According to RPBE on r²SCAN geometries, Sn impurity in IrSi (Pnma) (rich limits from the elemental reference phases or the onset of spontaneous vacancy formation, neglecting secondary compound phases) (remark: not checked against measurements) has an activation energy for interstitial diffusion at equilibrium under Ir-rich conditions, referenced to the most stable site of 4.75 eV and an activation energy for interstitial diffusion at equilibrium under Si-rich conditions, referenced to the most stable site of 4.06 eV.
According to r2SCAN, an O atom (bonded to 4 In; 3.89 Å from the defect) at interstitial H (charge +1; as a hydroxyl; nearest metals Zn at 2.3 Å, Zn at 2.4 Å, In at 2.7 Å, Zn at 2.9 Å and Zn at 3.2 Å) in amorphous ternary oxide containing indium and zinc in a mole ratio of 1 to 3 (remark: not checked against measurements; a learned potential made the glass; includes a lasting rearrangement of the glass; without the cell's charged background, about 0.2 eV higher per unit of positive charge; with the core hole its sign may differ) has an initial-state contribution to the O 1s binding energy shift from the average over O atoms in the defect-free film of 0.42 eV and an O 1s BE shift (initial state only, same atom, defective minus pristine) of 0.07 eV.
At the ωB97X-D3(BJ) level, the transition state of the gas-phase ligand exchange Cu(P(CH3)3)(acac) + Zn(C2H5)2 → Cu(P(CH3)3)(C2H5) + Zn(C2H5)(acac) (singlet path; acac: acetylacetonate) shows an absolute value of the imaginary frequency of 33 cm^-1 and a sum of Hirshfeld charges on the atoms of the first reactant of 0.27 e.
According to optB88-vdW//rev-vdW-DF2, the reaction HCOOH* → COOH* + H* on Mo(110) precovered with 7.1 CO per nm² (1.12 nm² cell) (remark: the same calculation in rev-vdW-DF2 missed its lab check on clean surfaces' barriers; the barrier may be too high, as the path starts above the reactants' lowest state; any barrier to entering the layer is left out) has an apparent activation barrier, referenced to the gas-phase reactant of -1.14 eV.
According to r2SCAN, interstitial C near the interface of nitrided SiO2 on 4H-SiC(11-20) (0.1 Å into the amorphous SiO2 from interface 2, bonded to 1 H + 1 N + 1 Si at charge +2, bonded to 1 O + 2 Si at charge -2) (remark: one site in one model; one charge is only metastable; includes a wider rearrangement of the stack; its rebonding leaves an atom further out short of a bond; the defect moves or rebonds away from this site; not converged with the cell's size; the same calculation in HSE06 missed its lab check) has a thermodynamic transition level ε(0/-2) relative to the 4H-SiC valence band maximum of 3.09 eV.
At the HSE06 level, substitutional F on the Se site in a freestanding puckered GeSe monolayer (remark: the defect holds the carrier little better than the perfect sheet does; the same atoms are lower as another defect; an unsure charge correction; such values missed their lab check) shows a (-/2-) defect level above the top of the valence band of 2.14 eV, a (-/2-) defect level below the bottom of the conduction band of -0.23 eV and a charge-state transition energy E(-1/-2) on the absolute vacuum scale of -2.98 eV.
According to harmonic transition-state theory on optB88-vdW//rev-vdW-DF2, *CH3NHCH → *CH3NHC + *H on the Co/Si-terminated CoSi2(110) facet (remark: the same calculation in rev-vdW-DF2 missed its lab check on barriers) has a log10 of the rate constant of the forward reaction in s⁻¹ at 200 °C of 5.3, a log10 of the rate constant of the forward reaction in s⁻¹ at 300 °C of 6.8, a log10 of the rate constant of the forward reaction in s⁻¹ at 400 °C of 7.9 and a log10(k_rev/s⁻¹) at 300 °C, per site at unit coverages of 9.0.
At the DD-RSH-CAM level, a Ta_i center in zircon-type HfSiO4 (remark: a lower state may be missing; spin-orbit coupling matters here, and is left out; less sure for a partly filled d or f shell; a charge may not be stable; this method missed its lab check) shows a (+/0) defect level above the top of the valence band of 6.51 eV, a donor ionization energy (+/0) of 2.39 eV, an acceptor ionization energy (0/-) of 6.51 eV and a (0/-) defect level below the bottom of the conduction band of 2.38 eV.
At the RPBE on rescaled r²SCAN geometries level, an extra Ar atom in amorphous MoN (in one cell, at the most stable site, with nearby atoms N 2.45, N 2.64, Mo 2.68, N 2.71, Mo 2.72, N 2.79, Mo 3.03, Mo 3.08, Mo 3.14, Mo 3.35, Mo 3.37, Mo 3.42 Å away, without zero-point energy) (remark: not checked against measurements; a site's energy may be too low, if the glass itself settled; a most stable site has a host atom moved to another place, and a lower one may have been missed; a learned potential made the glass) shows a dissolution energy at the most stable site per atom, from Ar gas of 4.51 eV.
According to HSE06-D3(BJ)//r²SCAN+rVV10, the etch step (*O)4Si + HCl(g) → (*O)3SiCl + *OH (HCl breaking the Si-O back bond) on bare α-quartz SiO2(0001), closed by siloxane bridges (1.44 nm² cell) (remark: one edge is a state of the slab's back) has a calculated initial thin-slab band gap including surface states of 7.71 eV, a vacuum-referenced highest occupied eigenvalue of the slab prior to the step of -9.71 eV, a vacuum-aligned LUMO level of the starting slab of -2.00 eV and a calculated gap between the highest occupied and lowest unoccupied levels of the thin slab with adsorbed products, including surface states of 7.38 eV.
According to r²SCAN+rVV10, the band of the O-H stretch of hydrogen-bonded OH bonded to two Hf (3 modes per cell) at the reacting site before the step O-H* + TaCl5 → O-TaCl4* + HCl on hydroxylated (-111) surface of monoclinic HfO2 with 2.3 terminal OH/nm² and 2.3 bridging OH/nm² (1.3 nm² supercell) (remark: not checked against measurements) has an IR intensity per cell with the field normal to the surface of 110 km/mol.
According to rev-vdW-DF2//r²SCAN+rVV10, the etch step (*Ge)(*GeF)(*Si)SiF + H(g) → (*GeF)(*Si)SiHF + *Ge• (H• breaking the Si-Ge back bond, from the Si side) on Si0.5Ge0.5(100)-(2×1):F (one F per dimer atom) (at a site with one Si that starts bonded to F at 1.59, Si at 2.35, Ge at 2.39 and Ge at 2.47 Å, whose 2.39 Å bond breaks, 1.22 nm² cell) (remark: not checked against measurements; one random arrangement of the alloy) has an energy change on forming the product from the separated reactants of -1.38 eV.
According to r²SCAN+rVV10, a shorted capacitor of wurtzite Al0.67Sc0.33N (0001) between Ti-ended TiN(111) electrodes (8 cation planes thick, ordered alloy with zigzag chains of the rarer cation, rock-salt TiN strained to fit the film, abrupt single-domain model, with Al in place of all the outermost cations at its top interface, polarized away from the top interface) (remark: not checked against measurements; the electrode is strained by up to 5.6%) has a change in conduction band offset at the top electrode relative to the stoichiometric interface of -0.03 eV.
According to G0W0@ωB97X-D3(BJ)//ωB97X-D3(BJ), gaseous Sn(vinyl)3 (name: trivinyltin) (remark: not checked against measurements) has an electron binding energy of occupied level 1, numbered downward from the highest with degenerate levels taken together of 7.5 eV, an electron binding energy of occupied level 2, numbered downward from the highest with degenerate levels taken together of 10.0 eV, an electron binding energy of occupied level 3, numbered downward from the highest with degenerate levels taken together of 10.4 eV, an electron binding energy of occupied level 4, numbered downward from the highest with degenerate levels taken together of 10.6 eV, an electron binding energy of occupied level 5, numbered downward from the highest with degenerate levels taken together of 13.1 eV and an electron binding energy of occupied level 6, numbered downward from the highest with degenerate levels taken together of 13.9 eV.
According to HSE06, a Zn_i center in diamond-cubic Ge (at the measured lattice, charge +1, spin 1/2, about Td symmetry, nucleus: Ge with 4 Ge at 2.45 to 2.51 Å and 1 Zn at 2.57 Å, 2.57 Å from the atom with the most spin, mean of 4 alike) (remark: probably depends on the cell's size; the isotropic part lacks core polarization) has a principal HFCC A(⁷³Ge), smallest in magnitude of -32.3 MHz, a ⁷³Ge hyperfine principal value A2 (ordered by magnitude) of -33.3 MHz and a germanium-73 hyperfine interaction along the principal axis of strongest coupling of -33.3 MHz.
According to ωB97M-V//r²SCAN+rVV10, the reaction Zr(acnac)3* + F* → Zr vacancy + ZrF(acnac)3(g) (acnac = 4-iminopent-2-en-2-olate) at a top Zr atom (originally bonded to 6 F; already out on the surface, 6.4 Å from its lattice site) on fluorinated monoclinic ZrO2(-111), with 18.0 F per nm² (in a rebuilt form of the surface, 1.33 nm² cell) (remark: not checked against measurements; crowded by its periodic images; includes a rearrangement of the surface; the last uptake includes an O atom's return to its site; the surface has many rebuilt forms, and lower ones may exist; the surface is metastable, as it has a lower form) has an energy cost of releasing the etch product from the surface into the gas phase of 4.17 eV.